Calculated properties

ScAl$_7$N$_8$ [Pm], Sc$_{Al}^{0}$ (site 4 of 7), pure-element reservoirs, 32-atom supercell / DFT-PBE / E$_{form}$: -0.11 eV
willemite-II silicon nitride [I$\bar{4}$3d], V$_{Si}^{0}$, supercell of 28 atoms, under silicon-rich conditions / DFT (LDA) (remark: doubtful: it includes the strain energy of another functional's geometry) / E$_{form}$: 11.34 eV
ZrGa2-type TiAl$_2$, O$_{i}^{0}$, supercell of 36 atoms, under aluminum-rich conditions / MACE-MPA-0 (machine-learned potential) (remark: doubtful) / E$_{form}$: -3.18 eV
LiNbSO [Pmm2], V$_{S}^{0}$, pure-element reservoirs, 32-atom supercell / DFT-PBE / E$_{form}$: 1.93 eV
Hf$_3$ZrO$_8$ [P$\bar{4}$2m], V$_{Hf}^{0}$ (site 2 of 2), pure-element reservoirs, 24-atom supercell / SevenNet-0+D3(BJ) (machine-learned potential) / E$_{form}$: 16.21 eV
MgInAlO$_4$ [R3m], O$_{i}^{0}$, pure-element reservoirs, 28-atom supercell / DFT-PBEsol / E$_{form}$: 1.74 eV
CaF2-type nickel disilicide, Si$_{Ni}^{0}$, supercell of 24 atoms, under silicon-rich conditions / DFT-PBEsol / E$_{form}$: 1.65 eV
MoSi$_2$C$_3$ [P3m1], V$_{Si}^{0}$ (site 4 of 4), pure-element reservoirs, 48-atom supercell / DFT-PBEsol / E$_{form}$: 5.76 eV